Simulation summary

Crystal  Space group  Case  Theory  Lattice thermal conductivity [W/(m K)]  Isotopically pure lattice thermal conductivity [W/(m K)]  Lattice thermal conductivity in 100 nm grains [W/(m K)]  Lattice thermal diffusivity [mm²/s]  Isochoric heat capacity [MJ/(m³ K)]  Heat capacity weighted anharmonic linewidth percent of frequency
monoclinic Ba2Co(BO3)2  No. 12  at 300 kelvin  r2SCAN+U  2.5  2.5  2.1  1.1  2.31  3.3